Calculated properties

When a Mn-for-Mg substitution (MnMg) (9-fold site) in ordered Ba0.75Ca0.25Mg in P4/mmm, No. 123 (1-in-16 replacement) is calculated with PBEsol, the electronic density of states near the Fermi level (within about 0.4 eV) is 0.982 states/eV per atom, the spin polarization near the Fermi level is -4.96 %, the net spin magnetisation per cell is 4.504 μ_B and the highest spin moment of any atom is 4.404 μ_B.

When Cu4Pd5 in I4/mmm, No. 139 is calculated with PBEsol, the V/N is 13.2 Å³/atom.

We ran PBEsol on a Sn-for-Ga substitution (SnGa) in CuGaO8W2 in C2/c, No. 15 (1-in-4 replacement) and found that its substitution energy is 1.73 eV.

When the (010) surface of Ag3Al5 in Cm (7.3 Å film) is calculated with PBEsol, the surface energy per unit area is 1.12 J/m^2.

When a neutral Mg vacancy defect (VMg) (11-fold site) in CaIn4Mg6 in P-6m2, No. 187 (33-site supercell) is calculated with SCAN+rVV10, the electronic density of states near the Fermi level (within about 0.4 eV) is 0.364 states/eV per atom.

When MoNbS8V2 in Imm2, No. 44 is calculated with PBEsol+DMFT, the largest paramagnetic-state d-shell local moment at long times is 0.575 μ_B and the largest equal-time local magnetic moment of any d shell is 1.837 μ_B.

We ran PBEsol on the (10-11) surface of Au2Sn3 in R-3c, No. 167 (d_slab = 5.9 Å) and found that its work function is 4.31 eV.

We ran PBEsol on the (010) surface of AlLuPt in Pnma, No. 62 (d_slab = 8.7 Å) and found that its electronic density of states near the Fermi level (within about 0.2 eV) is 0.582 states/eV per atom.

We ran r2SCAN+rVV10 on MoSe4Ti in C2/m, No. 12 and found that its heat of formation is -0.89 eV atom⁻¹.

When Ba substituting for Zr in Zr2Si in I4/mcm (1 in 16) is calculated with r2SCAN+rVV10, the electronic density of states near the Fermi level (within about 0.4 eV) is 0.627 states/eV per atom.

We ran r2SCAN on a neutral Mg vacancy defect (VMg) in LaMg2Pt2 in P4/mmm, No. 123 (30-site supercell) and found that its electronic density of states near the Fermi level (within about 0.4 eV) is 0.489 states/eV per atom.

When a Cu-for-Ag substitution (CuAg) in Ag2F7K3 in Ccce, No. 68 (1-in-4 replacement) is calculated with vdW-DF2, the electronic density of states near the Fermi level (within about 0.4 eV) is 0.286 states/eV per atom, the net spin magnetisation per cell is 0.001 μ_B and the highest spin moment of any atom is 0.000 μ_B.